DFT results

| Formula | Space group | System | Functional | Remark | Result |
|---|---|---|---|---|---|
| wurtzite AlN | - | pair made of a substitutional Mg impurity at the Al site and a substitutional Y impurity at the Al site, charge +1, spin 1, about C1 symmetry, nucleus: Mg with 4 N at 1.96 to 2.11 Å, part of the defect, 2.1 Å from the atom with the most spin | PBEsol on HSE06 geometries | the isotropic part lacks core polarization | A_iso(²⁵Mg) 2.36 MHz; anisotropic ²⁵Mg hyperfine coupling constant b (A∥ = a + 2b) -0.75 MHz |
| β-N4Si3 | No. 176 | substitutional Sr impurity at the Si site, charge -2, Sr relaxed off the site, like an interstitial beside a vacancy | HSE06 (partly with r2SCAN force constants) + T-matrix | not checked against measurements; the defect's scattering is probably a little low; a charged defect's resonance can depend on the cell's size; this method makes the pure crystal's conductivity far too high | ν_res, lowest resonant scattering frequency of phonons, sharp or broad, from phase shifts 2.7 THz |
| initial TS of In–P bond oxidation in In(OH)2(H2O)–PH2 (InP cluster model) by H2O2 in aqueous solution | - | no further explicit waters, etchant at 1 mol/L, multistep oxidation; at this point: 2 H transfers | ωB97M-V/SMD//B3LYP-D4 | - | In(central)–P(leaving) Wiberg index 0.70; IAO-derived charge of the indium center 1.49 e; IAO-derived partial atomic charge on the P being displaced 0.08 e |
| ordered Hf0.5Zr0.5O2 | No. 7 | pair made of a substitutional Si impurity at the Hf site and a native O interstitial, polar orthorhombic phase, Hf and Zr in alternate (001) planes, charge -1, spin 1/2, about C1 symmetry, nucleus: Zr with 8 O at 2.10 to 2.39 Å, 2.14 Å from the atom with the most spin | r2SCAN on HSE06 geometries | this charge is never the stable one; the isotropic part is numerically unsure by about 3 MHz; the isotropic part lacks core polarization; in a test radical the isotropic part was over 25% off the all-electron value | isotropic hyperfine parameter a for zirconium-91 10.8 MHz |
| Si-I | - | pair made of substitutional Au and substitutional Se, net spin 2 μB at charge +1 and 1 μB at charge 0 | HISS | the spin is unsure; such barriers missed their lab check, and real ones can be far lower | activation barrier for capture of an electron at charge +1, Marcus model 0.44 eV; Marcus hole-capture barrier, q = 0 0.36 eV |
| amorphous In-Ga oxide (In:Ga = 1:1) | - | O atom (bonded to 3 In and 1 Ga at 1.89 to 2.30 Å), defect-free, quenched sample 5 | LAK on r2SCAN geometries | such values missed their lab check; a learned potential made the glass | oxygen-17 quadrupolar coupling C_Q 2.27 MHz |
| amorphous In-Ga oxide (In:Ga = 1:2) | - | O atom (bonded to 1 In and 2 Ga; 2.60 Å from the defect) at an O vacancy holding one H (charge -1; as H on metal; the missing O was bonded to 3 Ga; nearest metals Ga at 2.0 Å, Ga at 2.0 Å, Ga at 2.6 Å, In at 3.2 Å and Ga at 3.3 Å) | LAK on r2SCAN geometries | such values missed their lab check; a learned potential made the glass; metals trap two of the electrons, and in HSE06 such forms are almost never as stable as charge +1 | oxygen-17 quadrupolar coupling C_Q 4.73 MHz |
| F/H-terminated GaN(10-10) (one F per surface Ga, one H per surface N) | - | etch step *GaF + *NH + HF(g) + H2O(g) → *GaF-F + *NH-H + H2O(g) (HF splitting its H-F bond over GaF and NH, with H2O as the proton's relay), 0.99 nm² cell | r2SCAN+rVV10 | not checked against measurements | pre-reaction coadsorption energy of the two molecules (negative values indicate binding) -1.41 eV; overall reaction energy (isolated reactants to isolated products) 0.71 eV; energy of the adsorbed products relative to the separated reactants -0.15 eV; desorption energy of the gas-phase product 0.86 eV |
| RhF6_ad on the RhAl(110) facet terminated by both Al and Rh and already bearing CH3CH(CH2)CH3 at a surface density of 3.0 nm⁻² | - | 1.01 nm² cell | RPBE//rev-vdW-DF2 | the same calculation in rev-vdW-DF2 missed its lab check on clean surfaces; it may split as it lands | chemisorption or physisorption energy (negative if bound) -5.25 eV |
| polar o-ZrO2 co-doped on the cation sublattice with Mg (6.25%) and Ta (12.5%) | - | stress-free, one quasi-random Zr26Ta4Mg2O64 cell, uniform polarization reversal with the polar and spacer layers swapping roles | DFT-PBEsol | not checked against measurements | ΔE between final and initial polarization states, E_final − E_initial, with dopants kept on their original sites 0.6 meV per formula unit; Ps along c (ΔP/2) 53.0 μC/cm2 |
| TS1 (Zn(OH)(H2O)2-SH + HCl, Zn–S cleavage, ZnS cluster model, aq.) | - | 3 further explicit waters, etchant at 1 mol/L, its parts already together, a path on which the metal first binds the new group; at this point: Zn-Cl forms | B3LYP-D4/C-PCM | - | Zn–S(leaving group) distance 2.263 Å; imaginary-mode frequency νi (magnitude) 76 1/cm; length of the partially formed Zn-Cl bond 2.989 Å; attack angle relative to the bond to the leaving group 96 degrees |
| model 2 of an amorphous SiO2 film on amorphous InGaZnO4 | - | O atom (bonded to 1 H at 0.97 Å, 1 Si at 1.69 Å and 1 In at 2.25 Å; bonded to the added H; 0.8 Å into the amorphous SiO2 from the interface) at N on O's site with added H (charge +5; spin moment 1 μB; 0.9 Å into the amorphous InGaZnO4 from the interface) in a stack | PBEsol ΔSCF on HSE06 geometries | atoms' shifts narrowly missed their lab check; one small model of the interface; the mean of any spin-split line; includes a wider rearrangement of the stack; an unsure alignment; atoms move off their sites | ΔEB(O 1s) relative to the same atom in the defect-free system 3.06 eV |
| bixbyite In2O3 | - | substitutional Pd impurity at the In site, charge 0, spin 1/2, on the In site with 6 O at a mean 2.18 Å, about Ci symmetry, nucleus: O with 1 Pd at 2.06 Å and 3 In at 2.18 to 2.24 Å, 2.06 Å from the atom with the most spin, mean of 2 alike | r2SCAN on HSE06 geometries | - | ¹⁷O quadrupolar coupling constant CQ -4.36 MHz; spin density integrated over the atom's Voronoi cell 0.012 electrons |
| Ga substituting for Al near the interface of Al2O3 on GaN(0001) | - | 1.1 Å into the amorphous Al2O3 from interface 2, the N face, (000-1), of GaN against Al2O3, at a site bonded to 1 N + 4 O | DFT-HSE06 | one site in one model; this method missed its lab check | A_iso(14N) of the atom with the highest spin population, q = +1 29.3 MHz |
| surface reaction CH3CCH* → CH2CCH* + H* over η2-CuAl(001) (Al/Cu termination, b < c < a setting) | - | - | harmonic transition-state theory on RPBE//rev-vdW-DF2 | the barrier may be too low, as DFT didn't follow the whole path | log10 kf(200 °C) in s⁻¹ -1.1; log10 kf(300 °C) in s⁻¹ 1.2; log10 kf(400 °C) in s⁻¹ 2.9; log10 of the reverse rate constant in s⁻¹ at 300 °C, per site at unit coverages 5.7; log10 of the reaction probability per incident gas molecule at 300 °C -4.5 |
| SiH2I adsorbed on the Br-precovered (6.4 nm⁻²), Si-terminated (112) surface of tetragonal WSi2 | - | 1.24 nm² cell | r2SCAN+rVV10//rev-vdW-DF2 | the same calculation in rev-vdW-DF2 missed its lab check on clean surfaces; the surface itself rearranges; the layer rearranges into a higher form than its reference, and a lower one may exist; the layer has a lower arrangement that the search missed | ΔE_form with SiH4, HI and H2 gases as the energy reference -0.39 eV |
| Al/Ir(111) (single adatom, 1.5% biaxial tensile strain) | - | - | r2SCAN+rVV10 | - | shortest adatom–Ir bond length at the saddle point of the hop with the lowest activation energy 2.37 Å; height above the topmost atom of the clean surface at the saddle point of the lowest-barrier hop 1.87 Å; net atomic charge from Bader analysis at the saddle of the easiest hop 1.37 e; magnitude of the Hirshfeld atomic spin population N↑ − N↓ of the adatom at the easiest hop's saddle point 0.00 μ_B |
| alpha-quartz O2Si | No. 154 | Ir interstitial, charge +2, spin 1/2, about C1 symmetry, nucleus: Ir with 5 O at 2.01 to 2.47 Å, part of the defect and with the most spin | DD-PBE0 on HSE06 geometries | - | spin density integrated over the atom's Voronoi cell 0.874 electrons |
| hydroxylated m-HfO2(-111) with 2.3 terminal and 2.3 bridging OH groups per nm² | - | band of the bend of OH bonded to two Hf (the higher in wavenumber of 2 such; 2 modes per cell) at the reacting site before the step O-H* + MoF6 → O-MoF5* + HF, 1.3 nm² cell | rev-vdW-DF2 | not checked against measurements; other bonds also changed, which the equation doesn't show | absolute IR intensity A per cell (E-field perpendicular to the surface) 1.4 km/mol |
| non-crystalline Ga-Zn oxide of metal composition Ga:Zn = 2:1 | - | O atom (bonded to 3 Ga; 3.85 Å from the defect) at an O vacancy (charge +2; the missing O was bonded to 2 Ga and 1 Zn; nearest metals Zn at 1.7 Å, Ga at 2.2 Å, Ga at 2.6 Å, Ga at 3.1 Å and Zn at 3.1 Å) | HSE06 on r2SCAN geometries | such values missed their lab check; a learned potential made the glass; includes a lasting rearrangement of the glass | oxygen-17 quadrupolar coupling C_Q 6.10 MHz |
| bare α-Al2O3(0001) | - | surface Al atom (bonded to 3 O, and to P of the adsorbate; 0.2 Å above the adsorbate-free surface's top heavy atom) beside intact adsorbed PCl3, coverage 0.73 per nm² | r2SCAN+rVV10 | at best metastable, as a reacted form is lower | internuclear distance of the aluminum-oxygen bond 1.70 Å; distance from surface Al to the bonded P atom of the adsorbate 2.50 Å |
| m-ZrO2(-111), clean surface | - | etch step *ZrF + HF(g) → *ZrF-F + H (on 1 O), where F is shared with Zr (HF splitting its H-F bond; once the site has reacted with 1 HF), 1.33 nm² cell | r2SCAN+rVV10 | the saddle covers only a later part of the step | Bader charge of the reacting Zr atom at the transition state 2.73 e; Bader charge of the reacting O atom at the transition state -1.31 e; Bader charge of the reacting F atom at the transition state -0.77 e; Bader charge of the reacting H atom at the transition state 0.62 e |
| C-doped AlN (P63mc, 6.25% of Al sites substituted, 3.0×10²¹ cm⁻³) | - | periodic array of neutral dopants, at the undoped r2SCAN lattice, site symmetry m, no spin-orbit coupling | LAK on r2SCAN geometries | not checked against measurements | doping-induced shift of the lowest sublevel of the split conduction band edge (majority spin) -0.440 eV; spectral weight of the lowest CBM-derived majority-spin level 59 %; change in energy on doping of the second-lowest component of the split majority-spin conduction band edge 0.492 eV; share of spectral weight in the second-lowest sublevel of the split CBM, majority spin 14 %; doping-induced energy shift of the 3rd-lowest sublevel of the split conduction band edge, majority spin 0.758 eV; spectral weight of the third-lowest CBM-derived level (majority spin) 12 % |
| SiO2/Si0.75Ge0.25(001) strained to Si | - | Ge atom (bonded to 4 Si at 2.41 to 2.70 Å; 2.1 Å from the defect's centre; 7.4 Å into the Si0.75Ge0.25 from the interface) at a Ge vacancy (charge -2; 6.3 Å into the Si0.75Ge0.25 from the interface) in a stack | HSE06 ΔSCF | atoms' shifts narrowly missed their lab check; one small model of the interface; the alloy is an ordered stand-in | Ge 2p binding energy shift referenced to the average in the interior of defect-free Si0.75Ge0.25 -1.10 eV |
| Sn substituting for In, with F added, near the a-HfO2/a-In2O3 interface | - | 3.0 Å into the amorphous In2O3 from interface 1 | DFT-r2SCAN | one site in one model; not checked against measurements | Eb(F) referenced to F interstitial 5.8 Å inside a-In2O3, bound > 0, EF = midgap of a-In2O3 0.16 eV; fluorine binding energy with respect to interstitial F 5.8 Å into amorphous In2O3 (positive = bound), Fermi level at the conduction-band minimum of amorphous In2O3 0.16 eV |
| Hacac* on Rh(100) | - | Hacac: acetylacetone (enol) | r2SCAN+rVV10//rev-vdW-DF2 | the same calculation in rev-vdW-DF2 missed its lab check on binding energies | G_ads (harmonic), 10 Pa, 200 °C -1.14 eV; G_ads (harmonic), 10 Pa, 300 °C -0.83 eV; G_ads (harmonic), 10 Pa, 400 °C -0.52 eV |
| decomposition of surface-bound MoOCl4 to surface-bound MoOCl3 and Cl on Si-terminated Mo3Si(110) bearing an Cl precoverage of 7.4 per nm² | - | 1.35 nm² cell | r2SCAN+rVV10//rev-vdW-DF2 | the same calculation in rev-vdW-DF2 missed its lab check on clean surfaces' barriers; the layer rearranges into a higher form than its reference, and a lower one may exist; only an estimate, as no saddle converged | transition-state energy relative to the adsorbed reactant 1.37 eV |
| H interstitial adjacent to the As-terminated GaAs(001)/Al2O3 interface | - | 1.0 Å into the GaAs from interface 2, the lower As-terminated (001) face of GaAs against Al2O3, bonded to 1 As at charge +1, bonded to 1 As at charge -1 | HISS | one site in one model; a metastable level in HSE06; the same calculation in HSE06 missed its lab check | ε(+1/0) − E_VBM, GaAs 1.58 eV; ε(0/-1) − E_VBM, GaAs 0.75 eV |
| H-covered (12.8 atoms/nm²), Al/Ni-terminated NiAl(110) surface with one Cl adatom added | - | 0.94 nm² cell | RPBE//rev-vdW-DF2 | the same calculation in rev-vdW-DF2 missed its lab check on clean surfaces | chemisorption or physisorption energy (negative if bound) -2.89 eV; E_ads − E_ads(clean surface), positive if weaker -0.11 eV |
| SiH3CH3 adsorbed on Si-terminated C54-TiSi2(111) precovered with 8.8 Br per nm² | - | 1.36 nm² cell | rev-vdW-DF2 | the surface itself rearranges; an adsorbed state may be short-lived; the layer has a lower arrangement that the search missed; the search may have missed a lower arrangement of the layer; may include a further rebuilding of the surface; the layer is metastable | net Bader charge of the adsorbate -0.01 e; adsorbate-induced work function change 0.04 eV; maximum harmonic vibrational wavenumber of the adsorbate 3029 1/cm |
| polar o-HfO2 co-doped on the cation sublattice with Y (3.12%) and P (3.12%) | - | stress-free, one quasi-random Hf30YPO64 cell | r2SCAN+rVV10 | not checked against measurements | computed band gap Eg (counting any defect levels) 4.73 eV |
| 4H-CSi | - | pair made of a Si-on-C antisite and an O interstitial, on the quasi-cubic site of C, net spin 1 μB at charge +1 and 0 μB at charge 0 | HISS | one charge is never the lowest (negative U); such values missed their lab check | PL FWHM (0 K, electron capture, initial charge +1) 0.49 eV; spectral width of the emission at T = 0 K (h⁺ capture, initial q = 0) 0.40 eV |